Calculated properties

1. m-zirconium oxide, Ta-vacancy pair (Ta(Zr)–V(O)), charge 0, spin 1/2, on the O site with 4 Zr at a mean 2.21 Å, about C1 symmetry, nucleus: Zr with 7 O at 2.05 to 2.27 Å, 3.42 Å from the atom with the most spin: PBEsol on HSE06 geometries (remark: not checked against measurements) quadrupole coupling eQVzz/h of ⁹¹Zr -23.5 MHz
2. HfZrO4 (Pc), Rh on Hf's site, polar orthorhombic phase, Hf and Zr in alternate (001) planes, charge 0, spin 1/2, about C1 symmetry, nucleus: Zr with 7 O at 2.06 to 2.29 Å, 3.62 Å from the atom with the most spin: hybrid DFT (HSE06) (remark: not checked against measurements) quadrupole coupling eQVzz/h of ⁹¹Zr 16.3 MHz, field-gradient asymmetry η 0.76